Relaxed structures from a DFT study of the aqueous oxidation of the Si-H bond of Si(SiH3)2F-H (a cluster model of silicon) by ClO⁻; 3 further explicit waters, multistep oxidation

They can include metastable forms and fragments. Learned potentials proposed many of the starting structures.

The reactants' complex (1 Cl, 1 F, 13 H, 4 O and 3 Si atoms, charge -1, singlet), relaxed in B3LYP-D4 in a continuum of water:
22
pbc="F F F"
F 2.45 -1.588 1.734
Si 1.419 -0.42 1.103
Si -0.689 -1.442 1.23
Si 1.781 1.433 2.495
H 1.97 -0.285 -0.265
O -0.782 0.482 -2.257
Cl -0.666 1.719 -3.418
O -3.355 -0.032 -1.759
O 0.012 1.337 0.052
O 0.817 -1.563 -2.855
H -0.61 -2.747 1.944
H -1.253 -1.694 -0.122
H -1.639 -0.572 1.973
H 0.488 1.983 2.979
H 2.506 2.511 1.771
H 2.594 1.059 3.686
H -2.394 0.157 -1.955
H -3.331 -0.759 -1.12
H -0.779 1.657 0.512
H -0.308 1.039 -0.865
H 0.227 -0.784 -2.645
H 1.542 -1.493 -2.217

The products' complex (1 Cl, 1 F, 13 H, 4 O and 3 Si atoms, charge -1, singlet), relaxed in B3LYP-D4 in a continuum of water:
22
pbc="F F F"
F -1.119 0.397 -2.939
Si -0.421 0.527 -1.44
Si -2.272 0.736 0.006
Si 1.018 2.377 -1.669
H 0.046 -1.61 -0.705
O 0.437 -0.866 -1.253
Cl 0.695 1.344 1.596
O 0.033 -1.51 2.654
O -0.564 -2.748 0.307
O 2.804 -0.643 0.311
H -2.225 -0.185 1.166
H -2.408 2.136 0.48
H -3.509 0.413 -0.766
H 1.115 2.726 -3.118
H 0.457 3.562 -0.972
H 2.392 2.111 -1.182
H 0.217 -0.582 2.363
H -0.747 -1.438 3.225
H -0.048 -3.568 0.259
H -0.361 -2.363 1.2
H 2.326 0.023 0.852
H 2.135 -0.842 -0.374

An intermediate (1 Cl, 1 F, 13 H, 4 O and 3 Si atoms, charge -1, singlet), relaxed in B3LYP-D4 in a continuum of water:
22
pbc="F F F"
F 0.061 3.301 -0.963
Si 0.539 1.639 -0.611
Si -1.335 1.439 0.815
Si 0.304 1.04 -2.877
H 1.873 2.073 -0.119
O 0.981 -0.168 -0.057
Cl 2.471 -0.775 -0.663
O -0.77 -2.239 -0.576
O -0.388 -3.14 2.077
O 1.248 -0.889 2.606
H -1.25 2.457 1.901
H -1.546 0.117 1.462
H -2.565 1.748 0.031
H -1.015 1.524 -3.377
H 1.339 1.691 -3.732
H 0.364 -0.422 -3.145
H -1.652 -1.863 -0.714
H -0.183 -1.458 -0.439
H 0.174 -2.391 2.371
H -0.6 -2.906 1.147
H 0.811 -0.235 3.173
H 1.137 -0.544 1.689
